crystal & symmetry & case & method & remark & ω$_{max}$(Γ) [cm^-1] \\
\hline
Cd$_{3}$Se$_{4}$Sn & I-42m, No. 121 & -2% axial strain in the [100] direction & r2SCAN & without LO-TO splitting & 174 \\